Computed values

BeCd2Se3 (space group No. 156) by PET-OMAD-S (machine-learned potential) -> E_f -0.55 eV per atom
Zr2TaC3 (space group No. 71) by DFT (r2SCAN) -> E_f -0.99 eV per atom
Mg3HgO4 (space group No. 123) by hybrid DFT (HSE06) (remark: doubtful: it includes the strain energy of another functional's geometry) -> E_f -1.99 eV per atom
CaO3 (space group Aea2) by hybrid DFT (HSE06) -> E_f -1.45 eV per atom